Calculated properties

Task: estimate the r2SCAN+D3(BJ)-ATM result for Ru4Al7In5 [Cm].
Answer: excess enthalpy over a mechanical mixture of P42/mnm RuIn₃ and P42/mnm RuAl₃ 41.99 meV per atom